DFT results

* a free-standing (001) film of 6 cation layers cut from monoclinic (P21/c) Hf0.5Zr0.5O2, Hf and Zr in alternate planes, 2×1 cell, bare, doped with 1 N for O and 1 F for O per 53 Å² cell, dopants in the second cation layer at the face with the lower vacuum level before doping: r²SCAN on r²SCAN+rVV10 geometries (remark: the same calculation in r2SCAN+rVV10 missed its lab check) segregation energy (mid-slab reference, negative values favourable) -0.011 eV per N